Compound	Space group	Theory	Result
TiCu2Zn3	P4/mmm	r2SCAN	wavelength of the reflectance dip 440 nm; dip reflectance 45 %
Zr6CoAu2	P-62m	r2SCAN	density of electronic states at εF 1.29 per eV per atom
Ca3Ta2O8	Cmce	HSE06	calculated electronic band gap 6.14 eV
Zr6SiTe2	P-62m	r2SCAN	formation enthalpy -0.74 eV per atom
Na2Cm(CO3)(PO4)	P21/m	r2SCAN	abs(ms) on Cm (SOC) 6.23 μB
Ti3NiO	Cmcm	r2SCAN	main component Vzz of the EFG tensor at Ni -4.62 ×10²¹ V/m²; nickel electric field gradient (EFG) asymmetry parameter 0.70; Ni NQCC (absolute value) 18.1 MHz; highest zero-field quadrupole resonance frequency of the Ni nuclei 9.76 MHz; main component Vzz of the EFG tensor at O -0.99 ×10²¹ V/m²; oxygen electric field gradient (EFG) asymmetry parameter 0.73
NaAc3Mn2O9	P-3m1	r2SCAN + SOC	mL(Mn) with spins along the c direction -0.010 μB; μ_orb of Mn (spins ∥ a) -0.009 μB
La6As3TeSe2	C2/m	r2SCAN+rVV10	La–As nearest-neighbor distance 2.99 angstrom; La–Se nearest-neighbor distance 3.11 angstrom; La–Te nearest-neighbor distance 3.21 angstrom
BaRhGa	P213	r2SCAN	unscreened Drude ħω_p 1.96 eV; lowest bulk plasmon energy 10.86 eV; solar-weighted absorptance of an optically thick sample 47 %; daylight transmission at 10 nm thickness 28 %; average interband ε₂ between 800 and 2500 nm 28
Hf3Zn3N	Fd-3m	r2SCAN	Hf 5d partial density of states at the Fermi level per eV per Hf atom 0.88; Zn 3d partial density of states at the Fermi level per eV per Zn atom 0.017; N 2p partial density of states at the Fermi level per eV per N atom 0.069
Hf3As2	Pnma	r2SCAN	Hf 5d orbital occupancy per atom 3.2; occupied Hf 5d band center relative to the Fermi level -2.69 eV; As 4s orbital occupancy per atom 1.4; occupied As 4s band center relative to the Fermi level -12.26 eV; As 4p orbital occupancy per atom 3.7; occupied As 4p band center relative to the Fermi level -4.35 eV
TaNb14Rh	P4/mmm	r2SCAN	intensity reflection coefficient at 450 nm 59 %; intensity reflection coefficient at 550 nm 62 %; intensity reflection coefficient at 633 nm 64 %; intensity reflection coefficient at 650 nm 64 %